First-principles data

According to PET-OMat-S (machine-learned potential), NiAg2Cu4 [R3m, rhombohedral] (remark: without LO-TO splitting) has a top zone-centre optical mode of 256 cm^-1.
According to PBEsol, Hf4N3 [C2/m, monoclinic] (remark: without LO-TO splitting) has a top zone-centre optical mode of 569 cm^-1.